{"formula": "HfTa2O7", "sg": "P21/c", "xc": "r2SCAN+rVV10", "calculated band gap [eV]": 3.79}
{"formula": "Nb2 O4 Si1", "sg": "Fd-3m", "xc": "HSE06 hybrid DFT", "calculated band gap [eV]": 0.00}
{"formula": "LiMnF4", "sg": "P21/c", "xc": "HSE06 hybrid DFT", "calculated band gap [eV]": 4.23}
{"formula": "MoP2O6", "sg": "P21/m", "xc": "HSE06 hybrid DFT", "calculated band gap [eV]": 3.88}
{"formula": "In3Te4Br", "sg": "Pna21", "xc": "r2SCAN+rVV10", "calculated band gap [eV]": 1.32}
{"formula": "Be2 H6 Mg1", "sg": "C2/c", "xc": "r2SCAN meta-GGA", "calculated band gap [eV]": 5.46}
{"formula": "Hf1 La1 O6 Ta1", "sg": "P2_1/c", "xc": "r2SCAN+rVV10", "calculated band gap [eV]": 4.57}
{"formula": "AgMo2AsS3", "sg": "Pm", "xc": "HSE06 hybrid DFT", "calculated band gap [eV]": 1.44}
{"formula": "Ba8 Cd1 Mg1 Mo2 O24 Ru2 Sc2", "sg": "Pmm2", "xc": "r2SCAN+U+rVV10", "calculated band gap [eV]": 1.17}
{"formula": "Be10 O21 Sc4 Sr5", "sg": "Imm2", "xc": "HSE06 hybrid DFT", "calculated band gap [eV]": 2.92}
{"formula": "As1 Cu3 Mn1 Ru1", "sg": "P2_1/m", "xc": "r2SCAN meta-GGA", "calculated band gap [eV]": 0.00}
{"formula": "Ag1 Cd2 In1 S4", "sg": "Pmn2_1", "xc": "HSE06 hybrid DFT", "calculated band gap [eV]": 1.89}
{"formula": "Ge9 Ta1", "sg": "Pmma", "xc": "r2SCAN meta-GGA", "calculated band gap [eV]": 0.00}
{"formula": "sodium bromate", "sg": "R3c", "xc": "HSE06 hybrid DFT", "calculated band gap [eV]": 5.49, "lab value": "NaBrO3 (P213): optical gap = 4.85 eV (single crystal, fundamental absorption, indirect transitions, optical absorption)"}
{"formula": "Ca4HfAs4", "sg": "Cm", "xc": "r2SCAN meta-GGA", "calculated band gap [eV]": 0.00}
{"formula": "Rh3 Si1 Ta1", "sg": "C2/m", "xc": "r2SCAN meta-GGA", "calculated band gap [eV]": 0.00}